Computed values

- ordered Hf0.5Zr0.5Sb0.5P0.5 in No. 187: r²SCAN density of states N(E) averaged over approximately EF ± 0.2 eV 0.229 states/eV per atom, Hill-averaged shear modulus GH 74.40 GPa, E_Hill 186.1 GPa, second-order elastic constant C11 189.8 GPa, second-order elastic constant C12 77.74 GPa, second-order elastic constant C13 93.70 GPa
- MgCrFe2B4 in Pmmm: r²SCAN density of states N(E) averaged over approximately EF ± 0.2 eV 0.317 states/eV per atom, spin polarization near the Fermi level -17.23 %, largest local spin magnetic moment μ_spin 1.628 μ_B
- anti-CdI2-type Ti2O in No. 164, shear strain of +2.25% between the [0001] and [1-100] directions: GGA-PBEsol density of states N(E) averaged over approximately EF ± 0.2 eV 0.366 states/eV per atom, average electron speed at the Fermi level 3.686 10⁵ m/s, strain energy 2.032 meV atom⁻¹, shear stress 2.397 GPa
- Hf4Ga2GeC in No. 164: LAK density of states N(E) averaged over approximately EF ± 0.2 eV 0.552 states/eV per atom
- NbGeO4 in No. 65: DFT-LDA density of states N(E) averaged over approximately EF ± 0.2 eV 0.264 states/eV per atom
- GePb3 in Pmmn: HSE density of states N(E) averaged over approximately EF ± 0.2 eV 0.178 states/eV per atom
- intermetallic RuSn2 in No. 140, uniaxially strained by -2.4% along [100]: rSCAN density of states N(E) averaged over approximately EF ± 0.2 eV 0.554 states/eV per atom
- intermetallic CoCuAl2 in No. 139: TM density of states N(E) averaged over approximately EF ± 0.2 eV 0.485 states/eV per atom
- intermetallic CoNiAl3 in No. 44, -1% biaxial strain parallel to (100): DFT-LDA density of states N(E) averaged over approximately EF ± 0.2 eV 0.607 states/eV per atom
- intermetallic Mo2Ag3Co3 in No. 38, uniaxially strained by -1.5% along [010]: GGA-PBEsol density of states N(E) averaged over approximately EF ± 0.2 eV 1.074 states/eV per atom, largest local spin magnetic moment μ_spin 0.266 μ_B, strain energy 1.773 meV atom⁻¹, uniaxial stress (+ tensile, − compressive) -2.948 GPa, spin polarization near the Fermi level -0.60 %
- MnNiSeS3 in No. 8: TASK density of states N(E) averaged over approximately EF ± 0.2 eV 0.351 states/eV per atom, spin polarization near the Fermi level 9.35 %, largest local spin magnetic moment μ_spin 3.418 μ_B
- InAl3N2As2 in Cmm2, on the lattice of InGa3N2As2: vdW-DF2 density of states N(E) averaged over approximately EF ± 0.2 eV 0.150 states/eV per atom
- intermetallic Ag3Sn4 in No. 166, same cell size and shape as Ag3Al4: r²SCAN-L (remark: doubtful: the k-mesh, or the interpolation on it, may be too coarse) density of states N(E) averaged over approximately EF ± 0.2 eV 0.313 states/eV per atom
- intermetallic Mn2Fe3Ni5 in No. 123: GGA-PBEsol density of states N(E) averaged over approximately EF ± 0.2 eV 1.077 states/eV per atom, spin polarization near the Fermi level 28.29 %, Hill-averaged shear modulus GH 112.0 GPa, E_Hill 284.0 GPa, second-order elastic constant C11 392.2 GPa, second-order elastic constant C12 38.37 GPa
- MnP-type ZrTe, shear strain of +1.5% between the [010] and [001] directions: OFR2 density of states N(E) averaged over approximately EF ± 0.2 eV 0.407 states/eV per atom, strain energy 0.837 meV atom⁻¹, shear stress 0.739 GPa
- δ′-NbN in P63/mmc, at 1.5 GPa, started as NiAs type: r²SCAN density of states N(E) averaged over approximately EF ± 0.2 eV 0.283 states/eV per atom, average electron speed at the Fermi level 4.761 10⁵ m/s, H − H(P63/mmc) -37.14 meV atom⁻¹
- Hf6CoTe2 in P-62m: r²SCAN density of states N(E) averaged over approximately EF ± 0.2 eV 0.505 states/eV per atom
- Pt2Co5Cu in Cmmm: DFT-LDA density of states N(E) averaged over approximately EF ± 0.2 eV 1.179 states/eV per atom, spin polarization near the Fermi level -64.62 %, largest local spin magnetic moment μ_spin 1.612 μ_B, MAE (positive for easy axis) 0.734 meV atom⁻¹, MAE per unit volume (positive for easy-axis anisotropy) 10.26 MJ/m³, orbital moment of the most magnetic element 0.074 μ_B
- Co3Al2 in P4/mmm, +1% biaxial strain in the (001) plane: OFR2 density of states N(E) averaged over approximately EF ± 0.2 eV 0.650 states/eV per atom, spin polarization near the Fermi level -21.50 %, largest local spin magnetic moment μ_spin 1.895 μ_B
- intermetallic Pd2AuBi4 in No. 166, pressure: 3 GPa: DFT-LDA density of states N(E) averaged over approximately EF ± 0.2 eV 0.389 states/eV per atom
- TaMnPd6 in P4/mmm: PBEsol+SOC density of states N(E) averaged over approximately EF ± 0.2 eV 0.338 states/eV per atom, largest local spin magnetic moment μ_spin 3.942 μ_B, largest absolute orbital contribution to an atom's magnetic moment 0.018 μ_B
- Ni3Au in P63/mmc, on the lattice of Ni3In: DFT-LDA density of states N(E) averaged over approximately EF ± 0.2 eV 1.961 states/eV per atom, spin polarization near the Fermi level -77.48 %, largest local spin magnetic moment μ_spin 0.529 μ_B
- SrRh4P3 in P4/mmm: rSCAN density of states N(E) averaged over approximately EF ± 0.2 eV 0.328 states/eV per atom
- Ag2Au2Sn in P3m1: r²SCAN (remark: doubtful) density of states N(E) averaged over approximately EF ± 0.2 eV 0.335 states/eV per atom
- delta′-Ti2N in I41/amd, -1.2% uniaxial strain along [001]: OFR2 density of states N(E) averaged over approximately EF ± 0.2 eV 0.452 states/eV per atom, strain energy 1.664 meV atom⁻¹, uniaxial stress (+ tensile, − compressive) -3.276 GPa
- intermetallic Ti2WCu6 in No. 191, pressure: 4.5 GPa: SCAN+rVV10 density of states N(E) averaged over approximately EF ± 0.2 eV 0.317 states/eV per atom
- cobalt platinum palladium silicide CoPtPd2Si5 in No. 156, uniaxially strained by +1.5% along [0001]: GGA-PBEsol density of states N(E) averaged over approximately EF ± 0.2 eV 0.372 states/eV per atom, strain energy 1.138 meV atom⁻¹, uniaxial stress (+ tensile, − compressive) 1.728 GPa
- AsP3 in R3m, -0.75% biaxial strain in the (0001) plane: DFT-LDA density of states N(E) averaged over approximately EF ± 0.2 eV 0.203 states/eV per atom, average electron speed at the Fermi level 5.974 10⁵ m/s
- Ta3VIr2 in Fmm2, on the lattice of Ta3VCo2: HISS density of states N(E) averaged over approximately EF ± 0.2 eV 0.363 states/eV per atom
- intermetallic TiPdNiAl in No. 187: HSE density of states N(E) averaged over approximately EF ± 0.2 eV 0.490 states/eV per atom
- intermetallic FeCo5Al2 in No. 139: MS-PBEl density of states N(E) averaged over approximately EF ± 0.2 eV 0.408 states/eV per atom, spin polarization near the Fermi level -17.09 %, largest local spin magnetic moment μ_spin 2.890 μ_B
- lead ruthenium tantalum oxide Pb2RuTaO6 in No. 123, -2% biaxial strain parallel to (110): r²SCAN density of states N(E) averaged over approximately EF ± 0.2 eV 0.218 states/eV per atom, spin polarization near the Fermi level -92.20 %, largest local spin magnetic moment μ_spin 0.774 μ_B, strain energy 10.40 meV atom⁻¹, ⟨σ∥⟩ (tension positive) -6.419 GPa